| formula | case | theory | remark | result |
|---|---|---|---|---|
| first transition state in the aqueous cleavage of the Al-N bond of Al(OH)2(H2O)-NHAl(OH)2(H2O) (a cluster model of AlN) by H2O2 (keeping its O-O bond) | 3 further explicit waters, etchant at 1 mol/L, a path on which the metal first binds the new group; at this point: Al-O forms | ωB97M-V/SMD//B3LYP-D4 | - | Al-N Wiberg bond order (bond to the leaving group) 0.48; intrinsic atomic orbital charge on the central Al 1.54 e; intrinsic atomic orbital charge on the leaving N -1.06 e; Al-O Wiberg bond order (forming bond) 0.09 |
| intermediate in the aqueous cleavage of the Al-N bond of [Al(OH)3-NH2]⁻ (a cluster model of AlN in an alkali) by F⁻ | 3 further explicit waters, etchant at 1 mol/L, a path on which the metal first binds the new group; at this point: with the bond whole and a new group other than water on the metal | ωB97M-V/SMD//B3LYP-D4 | continuum solvation is poor at so high a charge | Al-N Wiberg bond order (bond to the leaving group) 0.32; intrinsic atomic orbital charge on the central Al 1.46 e; intrinsic atomic orbital charge on the leaving N -0.81 e; Al-F Wiberg bond order (new bond) 0.45 |
| intermediate in the aqueous cleavage of the Al-N bond of [Al(OH)3-NH2]⁻ (a cluster model of AlN in an alkali) by HF | 3 further explicit waters, etchant at 1 mol/L, a path on which the metal first binds the new group; at this point: with the bond whole and a new group other than water on the metal | ωB97M-V/SMD//B3LYP-D4 | - | Al-N Wiberg bond order (bond to the leaving group) 0.31; intrinsic atomic orbital charge on the central Al 1.47 e; intrinsic atomic orbital charge on the leaving N -0.80 e; Al-F Wiberg bond order (new bond) 0.46 |
| the first transition state in the aqueous cleavage of the Al-N bond of Al(OH)2(H2O)-NHAl(OH)2(H2O) (a cluster model of AlN) by HF | 3 further explicit waters, etchant at 1 mol/L, a path on which the metal first binds the new group; at this point: Al-F forms and H transfer | ωB97M-V/SMD//B3LYP-D4 | - | Al-N Wiberg bond order (bond to the leaving group) 0.46; intrinsic atomic orbital charge on the central Al 1.54 e; intrinsic atomic orbital charge on the leaving N -1.06 e; Al-F Wiberg bond order (forming bond) 0.09 |